Computed values

Q: What does DFT-r2SCAN give for one impact of a neutral 25 eV Ar atom on 1L-WSe2 (incident along the normal, aimed at a point 0.1 Å from the middle of the widest gap between the top atoms, on a line that passes 1.81 Å from Se at the top and 1.94 Å from Se at the top, slab at 0 K, at the moment of the greatest force on the projectile) (remark: not checked against measurements; one trajectory, not a mean)?
A: The potential energy (relative to the slab at rest and the projectile far away) is 12.12 eV.

Q: What does PBEsol on r2SCAN geometries give for one impact of a neutral 50 eV Ar atom on β-Si3N4(0001) with 6.0 Si-H and 6.0 NH per nm² (incident along the normal, on a line that passes 0.10 Å from H 0.6 Å above the top and 0.53 Å from N 0.2 Å below the top, slab at 0 K, at the moment of the greatest force on the projectile) (remark: not checked against measurements; one trajectory, not a mean)?
A: The potential energy (relative to the slab at rest and the projectile far away) is 10.62 eV.

Q: What does PBEsol on r2SCAN geometries give for one impact of a neutral 25 eV Ar atom on α-quartz SiO2(0001) with 9.7 geminal silanols per nm² and an OH-for-F exchange density of 9.7 nm⁻² (incident along the normal, on a line that passes 1.19 Å from F 1.3 Å above the top and 1.39 Å from Si at the top, slab at 0 K, at the moment of the greatest force on the projectile) (remark: not checked against measurements; one trajectory, not a mean)?
A: The potential energy (relative to the slab at rest and the projectile far away) is 4.85 eV.

Q: What does DFT-r2SCAN give for one impact of a neutral 25 eV He atom on clean (100) surface of tungsten (incident along the normal, on a line that passes 1.45 Å from W at the top and 1.35 Å from W 1.5 Å below the top, slab at 0 K, at the moment of the greatest force on the projectile) (remark: not checked against measurements; one trajectory, not a mean)?
A: The potential energy (relative to the slab at rest and the projectile far away) is 19.35 eV.